According to r2SCAN+SOC, neutral antisite Ru on the Cu sublattice in NbRu₂Cu [#123] (32-atom cell) has a density of states within about 0.4 eV of the Fermi level of 0.827 states/eV per atom.
According to PBEsol, the HfRhCoGa(110) surface [#216] (6.5 Å film) has a work function of 4.43 eV.
According to PBEsol, neutral antisite Ge on the Sc sublattice (next to 3 As and 3 Te) in Sc₆GeAs₂Te₃ [#2] (36-atom cell) has a density of states within about 0.4 eV of the Fermi level of 0.346 states/eV per atom.
According to PBEsol, Pb at the Al position (next to 4 P) in Al₄P₃As [#25] (1 in 16) (remark: doubtful: the moment doesn't fit the electron count, so bands are partly filled on this k-mesh) has a computed widest gap near the Fermi level of 0.913 eV and a computed gap between filled and empty levels of 0.000 eV.
According to PET-MAD-S 1.6 (machine-learned potential), a neutral Te vacancy defect (site 3 of 8) in HfZr₂PtTe₈ [#156] (36-atom cell, from the pure elements) (remark: doubtful: it includes the strain energy of another functional's geometry) has a defect formation energy of 2.42 eV.
According to r²SCAN, ScCuSe₂ [#164] has a lattice constant a of 3.809 Å, a lattice constant c of 6.146 Å, a density of 5.730 g/cm³, a mean distance to the nearest neighbour of 2.667 Å and a mean distance from Cu to its 6 nearest neighbours of 2.650 Å. Experiment gives ScCuSe2 (trigonal, P-3) a density of 5.39 g/cm³ (X-ray).
According to HSE06, a (100) film of SrIrNiSb2 (about 11 Å thick (on the ordered crystal's own axes), with Ru for the outermost Ir) has a density of states within about 0.2 eV of the Fermi level of 0.508 states/eV per atom.
According to PET-OMAD-S (machine-learned potential), Sc₂PdSi₂ [#127] has a lowest optical phonon at the zone centre (negative if imaginary) of 85.98 cm⁻¹.
According to HSE12s, a 2D sheet of WMo₂S₅Te [#8] (1 layer) (remark: doubtful) has an electron affinity of 3.64 eV.
According to r²SCAN, the Ba₂CuZn(112̄0) surface [#160] (8.9 Å film) has a density of states within about 0.2 eV of the Fermi level of 0.944 states/eV per atom.
At the LDA level, the CaPtP(110) surface [#26] (11.5 Å film) shows an ionization potential of 3.80 eV.
According to HSE06, the YAgCu(110) surface [#107] (5.0 Å film) (remark: doubtful: it includes the strain energy of another functional's geometry) has a surface energy of 0.96 J/m².